{"compound": "elementary step *SiI3N(C(CH3)(NCH(CH3)2))(CH(CH3)2) → *SiI2N(C(CH3)(NCH(CH3)2))(CH(CH3)2) + *I on the Co/Si termination of CoSi2(110)", "method": "optB88-vdW//rev-vdW-DF2", "remark": "the same calculation in rev-vdW-DF2 missed its lab check; further bonds break past the saddle", "saddle-point energy with respect to the gaseous reactant [eV]": -0.73}